First-principles data

When BaCF (space group C2/m) (+1.2% biaxial strain in the (001) plane) is calculated with DFT (PBEsol), the low-frequency dielectric constant is 9.3.

When Zn2CdMg2Se5 (space group R3m) ((0001) in-plane biaxial strain of +1%) is calculated with r2SCAN meta-GGA, the low-frequency dielectric constant is 8.7.

When Ba3SiS4O (space group R3m) is calculated with r2SCAN meta-GGA, the low-frequency dielectric constant is 12.0.

When KHF2 (space group R-3m) is calculated with r²SCAN+D3(BJ), the low-frequency dielectric constant is 4.8.

We ran r²SCAN+D3(BJ) on ordered Al0.25Ga0.75N (space group I-42m) and found that its low-frequency dielectric constant is 9.2.

When Hf2Zn2S5O (space group P1) is calculated with DFT (PBEsol), the low-frequency dielectric constant is 27.4.

We ran DFT (PBEsol) on ordered Mg0.5Cd0.5O (space group R3m) (remark: doubtful) and found that its low-frequency dielectric constant is 8.7.

We ran r2SCAN meta-GGA on SnMg2GeN4 (space group Pmn21) (under uniaxial strain of -1% in the [100] direction) and found that its low-frequency dielectric constant is 9.1.